formula & space group & case & theory & average surface energy [J m⁻²] & average of the principal surface stresses (mean of both faces, tension positive) [N/m] \\
\hline
(001) Zr4AlC2 surface & Cmcm & Zr-terminated, with C beneath and, on the other side, ZrAl-terminated, with Zr beneath & r²SCAN & 1.87 & 2.8 \\